Computed values

| crystal | space group | system | method | remark | formation energy [eV] |
|---|---|---|---|---|---|
| SrRu₂GeAs | I4mm | neutral Vac_Sr, 25-atom cell, from the pure elements | r2SCAN+SOC | doubtful: it includes the strain energy of another functional's geometry | 3.83 |
| Ag₅Cu₃ | Cm | neutral Vac_Cu (next to 8 Ag and 4 Cu), 32-atom cell, Cu-rich | TM | doubtful: it includes the strain energy of another functional's geometry | 1.14 |
| IrRhNiAl3 | P3m1 | neutral Ni vacancy, 36-atom cell, from the pure elements | LDA | doubtful: it includes the strain energy of another functional's geometry | 0.85 |
| Ga₂Al₅As₇ | R3m | neutral Al_Ga (site 1 of 2), 42-atom cell, from the pure elements | vdW-DF3-opt1 | doubtful: it includes the strain energy of another functional's geometry | -0.38 |
| Rb₄MnBr₆ | R3̄c | neutral Vac_Br, 44-atom cell, from the pure elements | r2SCAN | - | 4.14 |
| Mg₂PbSnSe₄ | Pmm2 | neutral Pb_Sn, 32-atom cell, from the pure elements | PET-OMat-S (machine-learned potential) | - | -0.26 |
| Ca₆Ag₁₆N | Im3̄m | neutral Cᵢ, 46-atom cell, from the pure elements | SevenNet-l3i5 (machine-learned potential) | - | 0.55 |
| TaNbCo5Ni | P4/mmm | neutral Nb-on-Co antisite (next to 6 Co, 2 Nb, 2 Ni and 2 Ta), 32-atom cell, from the pure elements | r2SCAN | doubtful: the cells may be in different spin or electronic states, so their differences needn't come from the stated change | 0.75 |
| VMo₂NbS₈ | Cm | neutral Hᵢ, 24-atom cell, from the pure elements | vdW-DF-C09 | doubtful: it includes the strain energy of another functional's geometry | -0.41 |
| Bi₂Sb₂S₃Te₃ | - | neutral Vac_S (next to 1 Bi and 2 Sb) in a sheet, 20-atom cell, from the pure elements | optB88-vdW | doubtful: it includes the strain energy of another functional's geometry | 1.48 |
| Ti2Pt2Pd | P4/mbm | neutral Pd vacancy, 30-atom cell, from the pure elements | r2SCAN | - | 2.19 |
| Mg₂Pd₃Sb | P3̄m1 | neutral Mg_Sb, 36-atom cell, from the pure elements | MS-PBEl | doubtful: it includes the strain energy of another functional's geometry | -0.28 |
| Mg₃Zn₃S₄Te₂ | P3m1 | neutral Vac_Mg (site 3 of 3), 36-atom cell, from the pure elements | LDA | doubtful: it includes the strain energy of another functional's geometry | 2.76 |
| MgY₃Pd₂CuAl₂ | Amm2 | neutral Vac_Y (site 2 of 2), 36-atom cell, from the pure elements | WC | doubtful: it includes the strain energy of another functional's geometry | 3.42 |
| La₈Sn₅P | I4̄ | neutral Snᵢ, 28-atom cell, from the pure elements | PBEsol | - | 0.58 |
| half-Heusler HfRuSb | - | neutral Hf_Sb, 24-atom cell, from the pure elements | SOGGA | - | 0.50 |